Simulation summary

[transition-state theory on r2SCAN+rVV10] amorphous SiO2 with 4.1 OH per nm², carrying the product of O-H* + CoCp(CO)2 → O-Co(CO)2* + CpH, reaction Co(CO)2* + H2 → Co(CO)(H2)* + CO, 1.45 nm² cell, gas at 10 Pa (remark: not checked against measurements; one patch of a glass that a learned potential made; the precursor's own reaction is doubtful; the slab has a lower form): Arrhenius activation energy for desorption of the gaseous product at 250 °C = 0.17 eV, log10(ν_des / s⁻¹) of the gaseous product at 250 °C = 14.3, log10 of the first-order rate constant for desorption of the gaseous product in s⁻¹ at 250 °C = 12.7